Calculated properties

Crystal  Space group  Case  Method  Remark  Result  experiment
Ti₂Ag₅ intermetallic  I4/mmm  -0.75% uniaxial strain along [100]  r2SCAN meta-GGA  -  mean atomic volume 17.2 Å³ per atom  -
SnNa₂Cl₄I₂  I4/mmm  -  DFT (PBEsol)  without LO-TO splitting  highest Γ-point phonon frequency 307 cm⁻¹  -
CS₂  P4₂/mnm  -  rVV10  -  mean atomic volume 25.8 Å³ per atom  -
Ag₃CuSi₂Se₆  P1  at 2 GPa  DFT (PBEsol)  -  d_max from Si to its first coordination shell 2.413 angstrom; volume change -5.405 %  -
ordered TiCl₁.₅Br₁.₅  Amm2  +3% biaxial strain in the (010) plane, other dimensions held  vdW-DF-cx  -  calculated energy band gap 0.19 eV  -
ReTe₂Cl₁₂  P-1  -1.2% uniaxial strain along [001]  B1WC  -  magnetic moment 0.20 μB per atom  -
K₂CN₂  C2/m  -  optB86b-vdW  -  me* 0.71 m0  -
Li2SiSO6  R3  -  mBEEF  -  mean atomic volume 8.3 Å³ per atom  -
strontium gold oxide (SrAuO₂)  Cmmm  -  DFT (PBEsol)  -  DOS near EF (about ±0.2 eV) 0.081 states/eV per atom; shear modulus (VRH average) 37.61 GPa; E_Hill 100.2 GPa; ν_VRH 0.333; vL (polycrystal) 4.179 km/s; transverse sound velocity vt of the polycrystalline aggregate 2.092 km/s  -
Co₅Pt₄Ni intermetallic  Pmmm  -  DFT (PBEsol)  -  cell parameter a 2.630 angstrom; b 3.626 angstrom; lattice parameter c 13.06 angstrom; ρ 15.12 g cm⁻³; mean nearest-neighbor separation 2.523 angstrom  -
PdCl2  Pa-3  -  r2SCAN meta-GGA  -  DOS near EF (about ±0.4 eV) 0.662 states/eV per atom  -
LaAu₃Al₂ intermetallic  P6/mmm  -  HSE06 hybrid DFT  -  calculated energy band gap 0.00 eV  -
Ga₂Co₂Ir₂FeHf  P-4m2  -  PET-OMat-S (machine-learned potential)  doubtful: it relaxed to a cell whose proportions differ from the given one's by over 8%  mean atomic volume 14.0 Å³ per atom  -
iridium copper sulfide (IrCuS₄)  P2/m  -  PET-MAD-S 1.6 (machine-learned potential)  -  shear modulus (VRH average) 43.66 GPa; E_Hill 106.6 GPa; ν_VRH 0.221; vL (polycrystal) 4.512 km/s; transverse sound velocity vt of the polycrystalline aggregate 2.700 km/s; ΘD (elastic) 341.0 K  -
Y₂Ru₃Li intermetallic  R-3m  -  BEEF-vdW  -  mean atomic volume 17.9 Å³ per atom  -
mercury manganese telluride (HgMn₆Te₇)  I-4m2  on the lattice of HgZn6Te7  PBEsol+DMFT  -  long-time d-shell moment in the paramagnet (maximum over sites) 4.759 μ_B; maximum equal-time d-shell moment 4.784 μ_B  -
Ta₃Co₃Cu₄ intermetallic  P3m1  -  DFT (PBEsol)  -  ρ 12.07 g cm⁻³; mean nearest-neighbor separation 2.559 angstrom; cell parameter a 2.687 angstrom; lattice parameter c 21.43 angstrom; average of the 12 shortest interatomic distances from the Ta site 2.722 angstrom  -
cadmium tin oxide (CdSnO₃)  R32  R3 order with 75% unlike pairs  DFT (PBEsol)  -  energy relative to the R-3 ordering with 25% unlike pairs 40.60 meV atom⁻¹  -
yttrium lead silicide (Y₂PbSi)  Amm2  -  LDA (VWN)  -  DOS near EF (about ±0.2 eV) 0.555 states/eV per atom; avg. Fermi velocity vF 4.289 10⁵ m/s  -
CuFeBr2I2  P1  -  r²SCAN+rVV10  -  mean atomic volume 31.2 Å³ per atom  -
tungstenite (WS₂)  P6₃/mmc  +1.2% shear strain between [1-100] and [0001]  rVV10  -  calculated energy band gap 0.94 eV  unstrained WS2 (2H, P63/mmc): band gap 1.4 eV (bulk, indirect)
SrCuNi2F8  Cmmm  -  r2SCAN meta-GGA  -  largest atomic spin magnetic moment 1.772 μ_B  -
CdHgSeTe  R3m  on the lattice of HgMgSeTe  PBEsol0  -  calculated minimum direct band gap 0.703 eV  -
Br₃F  Cmc2₁  -  rev-vdW-DF2  -  harmonic average of the effective mass of holes over crystal directions 2.224 m0  -
sodium silver hafnium telluride (NaAg₃HfTe₄)  P-43m  +2.4% uniaxial strain along [001], other dimensions held  DFT-LDA  -  harmonic average of the effective mass of holes over crystal directions 0.541 m0  -
LaCoAlGa intermetallic  Cmc2₁  -  PET-OMat-S (machine-learned potential)  -  ΔEf -0.50 eV atom⁻¹  -
Al₄PAsSb₂  Cm  -  HSE06 hybrid DFT  -  me* 0.34 m0  -
CdPb₃S₂Se₂  R3m  -2.25% biaxial strain in the (11-20) plane  DFT (PBEsol)  doubtful  me* 0.20 m0  -
Sr6In2O  Fm-3m  -1% uniaxial strain along [111]  HSE06 hybrid DFT  -  DOS near EF (about ±0.2 eV) 1.003 states/eV per atom; strain energy per atom 0.535 meV atom⁻¹; uniaxial stress (tension positive) -0.518 GPa  -
ZnGa2SiO6  P-6m2  at 2 GPa  HSE06 hybrid DFT  -  calculated minimum direct band gap 0.319 eV  -
BaGe₃Te₄  Pm  +0.75% biaxial strain in the (100) plane  r2SCAN meta-GGA  -  cell parameter a 4.641 angstrom; b 4.349 angstrom; lattice parameter c 13.04 angstrom; ρ 5.494 g cm⁻³; mean nearest-neighbor separation 2.826 angstrom; min. Ba–1NN distance 3.407 angstrom  -
NiCoAl₄ intermetallic  P3m1  -  DFT-LDA  -  magnetic moment 0.09 μB per atom  -